Simulation summary

Crystal  Symmetry  Case  Method  Remark  Result
Pt4Pd3Ni  C2/m, monoclinic  neutral missing Pt atom (next to 3 Ni, 5 Pd and 4 Pt), 32-atom cell  r²SCAN  -  electronic DOS in a window of about ±0.4 eV centered on the Fermi energy 1.169 states/eV per atom; degree of spin polarisation around E_F -19.00 %; net spin magnetisation per cell 10.68 μ_B; largest local magnetic moment (spin contribution) 1.211 μ_B
TaNb2MoS8  Pmm2  neutral S vacancy (site 1 of 4), 24-atom cell  HISS+SOC  doubtful: the average over energy may be far from the value at the Fermi level itself, and can even change the other way  electronic DOS in a window of about ±0.4 eV centered on the Fermi energy 0.299 states/eV per atom
L12 Pt3Sn  Pm-3m  Mo substituting for Sn, 1 in 8  PBEsol  -  electronic DOS in a window of about ±0.4 eV centered on the Fermi energy 0.525 states/eV per atom; degree of spin polarisation around E_F 5.80 %; net spin magnetisation per cell 0.625 μ_B; largest local magnetic moment (spin contribution) 0.379 μ_B
PtAg3  Pm-3m, cubic  Ir atom occupying a Pt lattice site, 1 in 8  HSE06  -  electronic DOS in a window of about ±0.4 eV centered on the Fermi energy 0.288 states/eV per atom
Ti2CrPt2CuAl2  P-4m2, tetragonal  Zr atom occupying a Ti lattice site, 1 in 8  r2SCAN+SOC  -  electronic DOS in a window of about ±0.4 eV centered on the Fermi energy 0.453 states/eV per atom
Ba3Ga2Al3  P63/mmc, hexagonal  In atom occupying a Ga lattice site, 1 in 8  HSE06  -  electronic DOS in a window of about ±0.4 eV centered on the Fermi energy 0.341 states/eV per atom
YCu3Al2  Cmmm  -  PBEsol  -  electronic DOS in a window of about ±0.4 eV centered on the Fermi energy 0.398 states/eV per atom
Ti3TaC2  P63/mmc  neutral Ta-on-Ti antisite (6-fold site), 48-atom cell  PBEsol  -  electronic DOS in a window of about ±0.4 eV centered on the Fermi energy 0.596 states/eV per atom
Mn3FeS6  R-3, rhombohedral  Ni atom occupying a Mn lattice site (site 1 of 2), 1 in 9  PBEsol  -  electronic DOS in a window of about ±0.4 eV centered on the Fermi energy 0.630 states/eV per atom; degree of spin polarisation around E_F -22.82 %; net spin magnetisation per cell 20.57 μ_B; largest local magnetic moment (spin contribution) 2.411 μ_B
Hf4NbC2N3  Cm, monoclinic  -  HSE06  -  electronic DOS in a window of about ±0.4 eV centered on the Fermi energy 0.226 states/eV per atom
YSc2GaN  P4/mmm, tetragonal  neutral Y on the Sc site, 30-atom cell  r²SCAN  -  electronic DOS in a window of about ±0.4 eV centered on the Fermi energy 0.441 states/eV per atom
LaIn2Sn  P4/mmm, tetragonal  Sr atom occupying a La lattice site, 1 in 8  r²SCAN  -  electronic DOS in a window of about ±0.4 eV centered on the Fermi energy 0.483 states/eV per atom
CaCu2Al2  P4/nmm  neutral N interstitial, 30-atom cell  PBEsol  -  electronic DOS in a window of about ±0.4 eV centered on the Fermi energy 0.436 states/eV per atom
Zr2PdNi3In2  P-4m2  -  GAM  -  electronic DOS in a window of about ±0.4 eV centered on the Fermi energy 0.717 states/eV per atom
HfTaTe2Se2  P2/m, monoclinic  -  r2SCAN+D3(BJ)  -  electronic DOS in a window of about ±0.4 eV centered on the Fermi energy 0.405 states/eV per atom
Ni2AuAgSn4  C2/m, monoclinic  -  HSE06  -  electronic DOS in a window of about ±0.4 eV centered on the Fermi energy 0.341 states/eV per atom
mitrofanovite Pt3Te4  -  Y atom occupying a Pt lattice site (next to 6 Te), 1 in 21  HSE12s  -  electronic DOS in a window of about ±0.4 eV centered on the Fermi energy 0.308 states/eV per atom
Mo2C  Pnnm, orthorhombic  neutral missing C atom, 24-atom cell  LDA  doubtful: the average over energy may be far from the value at the Fermi level itself, and can even change the other way  electronic DOS in a window of about ±0.4 eV centered on the Fermi energy 0.593 states/eV per atom
Hf3RhCo2Al3  P31m, trigonal  neutral missing Al atom, 27-atom cell  PBEsol  -  electronic DOS in a window of about ±0.4 eV centered on the Fermi energy 0.661 states/eV per atom
Y8P4Se3  C2/m  neutral Y vacancy (next to 3 P and 2 Se), 30-atom cell  LDA  -  electronic DOS in a window of about ±0.4 eV centered on the Fermi energy 0.408 states/eV per atom
Sc2Ti2Sn2O  I4/mmm  Cl substituting for O, 1 in 5  PBEsol  -  electronic DOS in a window of about ±0.4 eV centered on the Fermi energy 0.840 states/eV per atom
Sc4GaN3  P63/mmc, hexagonal  -  LDA  -  electronic DOS in a window of about ±0.4 eV centered on the Fermi energy 0.260 states/eV per atom
Ca2IrB  R3m, rhombohedral  neutral missing Ca atom (site 2 of 2), 28-atom cell  HSE06  -  electronic DOS in a window of about ±0.4 eV centered on the Fermi energy 0.457 states/eV per atom
ScGeTe3  -  sheet  PBEsol  -  electronic DOS in a window of about ±0.4 eV centered on the Fermi energy 0.441 states/eV per atom
Au3Ag3Ga  P63/m, hexagonal  Pb atom occupying a Ga lattice site, 1 in 4  PBEsol  -  electronic DOS in a window of about ±0.4 eV centered on the Fermi energy 0.289 states/eV per atom
Zr2RuGe2  P4/mbm  neutral H interstitial, 30-atom cell  PBEsol  -  electronic DOS in a window of about ±0.4 eV centered on the Fermi energy 0.411 states/eV per atom
WNbS4  P-6m2, hexagonal  Fe atom occupying a Nb lattice site, 1 in 4  r2SCAN+D3(BJ)  -  electronic DOS in a window of about ±0.4 eV centered on the Fermi energy 0.176 states/eV per atom
Sn5Te6  C2/m, monoclinic  -  r2SCAN+rVV10  -  electronic DOS in a window of about ±0.4 eV centered on the Fermi energy 0.428 states/eV per atom
Ti2ZnN  P63/mmc  Li substituting for Zn, 1 in 8  SG4  -  electronic DOS in a window of about ±0.4 eV centered on the Fermi energy 0.601 states/eV per atom
CaNi2RuO6  R3, rhombohedral  -  r²SCAN  -  electronic DOS in a window of about ±0.4 eV centered on the Fermi energy 0.251 states/eV per atom; degree of spin polarisation around E_F 64.67 %; largest local magnetic moment (spin contribution) 1.687 μ_B
AuAg6In2  C2/m, monoclinic  -  HSE06  -  electronic DOS in a window of about ±0.4 eV centered on the Fermi energy 0.234 states/eV per atom
BaPtAl6  P4/mmm, tetragonal  -  mTASK  -  electronic DOS in a window of about ±0.4 eV centered on the Fermi energy 0.248 states/eV per atom